VWO5 (Pmn21) by PBE => average DOS within approximately ±0.4 eV of the Fermi level 0.173 states/eV per atom, spin polarization near the Fermi level 55.28 %
Li2TeO3 (Cc), under biaxial strain of +1% in the (100) plane by LDA (remark: doubtful) => directional harmonic mean hole mass ⟨1/mh*⟩⁻¹ 2.373 m0
Cr4AlN3 (P63/mmc) by PET-OMat-S (machine-learned potential) => cell volume per atom 10.0 Å³ per atom
Sr3SiSe (P3m1), at 1 GPa by GLLB-SC (remark: doubtful) => directional harmonic mean hole mass ⟨1/mh*⟩⁻¹ 0.700 m0
HfSnSe2Te2, sheet by PBE => lattice constant a 3.877 Å, unit cell dimension b 7.020 Å, mean nearest-neighbour distance 2.759 Å, distance between the outermost atomic planes 3.414 Å, smallest first-neighbour distance of tin 2.788 Å, maximum first-shell Sn–neighbour separation r_max 2.966 Å
Si5Ge4Sn (R3m), +0.8% biaxial strain in the (0001) plane by PBE => cell volume per atom 23.4 Å³ per atom
Cd2WMoO8 (P2) by MACE-MPA-0 (machine-learned potential) => minimum optical phonon frequency ω_min at the Γ point (imaginary modes negative) 79.99 1/cm
CrB-type SrSi, under biaxial strain of -1.2% in the (100) plane by PBE => maximum first-shell Sr–neighbour separation r_max 4.003 Å, strain perpendicular to the (100) plane 0.779 %
hexagonal GaN, under biaxial strain of +2% in the (0001) plane by GW (G0W0@PBE) => theoretical minimum direct energy gap 2.799 eV; vs lab value: unstrained GaN (hexagonal, P63mc): band gap 3.44 eV (298 K)
PtPdNi2 (Cm), spin-restricted by LAK => average DOS within approximately ±0.2 eV of the Fermi level 2.011 states/eV per atom, average band velocity magnitude at EF 2.084 10⁵ m/s
NbReTe4 (P-6m2) by MS2 (remark: doubtful: it includes the strain energy of another functional's geometry) => formation energy per atom -0.17 eV per atom
PdCoOSe (R3m) by r2SCAN => average DOS within approximately ±0.2 eV of the Fermi level 0.443 states/eV per atom, average band velocity magnitude at EF 2.854 10⁵ m/s